DFT results

pristine (111) facet of Ni, ordered monolayer of the thiol C12H10S (R-SH → RS* + ½ H2, R = biphenyl-4-yl), molecular coverage 3.21 nm⁻², 1 per periodic cell
functional: rev-vdW-DF2
remark: this kind of calculation missed its lab check
SAM thickness (uncoated surface's top atom to molecules' top atom, H atoms excluded): 7.6 Å